Within LDA, hexagonal ScCuSi (space group P6_3/mmc) is found to have an atomic volume of 15.0 Å3/atom.